Simulation summary

With derived from r2SCAN and from the RPA on formation and cohesion (on r2SCAN's orbitals), we obtain for Pd6Tl2B (space group P4/mmm) a heat released on formation per unit volume in the random phase approximation of 2.81 kJ/cm³.

Calculations on Zr2Ir6B (space group Fm-3m) with derived from r2SCAN and from the RPA on formation and cohesion (on r2SCAN's orbitals) yield a heat released on formation per unit volume in the random phase approximation of 9.33 kJ/cm³.

Calculations on Cd2TeSe (space group P-4m2) with derived from r2SCAN+rVV10 and from the RPA on formation and cohesion (on r2SCAN's orbitals) yield a heat released on formation per unit volume in the random phase approximation of 3.13 kJ/cm³.

Calculations on chalcopyrite CdSiAs2 with derived from r2SCAN+rVV10 and from the RPA on formation and cohesion (on r2SCAN's orbitals) yield a heat released on formation per unit volume in the random phase approximation of 1.11 kJ/cm³.